First-principles data

When ordered Hf0.5Ti0.5N [#141] is calculated with DFT-r2SCAN, the phonon free energy at 50 K is 64 meV per atom, the phonon free energy at 100 K is 63 meV per atom, the phonon free energy at 200 K is 54 meV per atom, the phonon free energy at 298 K is 38 meV per atom, the phonon free energy at 600 K is -49 meV per atom and the phonon free energy at 1000 K is -220 meV per atom.
When Hg3CdTe4 [P-43m] is calculated with r²SCAN+rVV10, the phonon free energy at 50 K is 13 meV per atom, the phonon free energy at 100 K is 2 meV per atom, the phonon free energy at 200 K is -36 meV per atom, the phonon free energy at 298 K is -85 meV per atom, the phonon free energy at 600 K is -280 meV per atom and the phonon free energy at 1000 K is -599 meV per atom.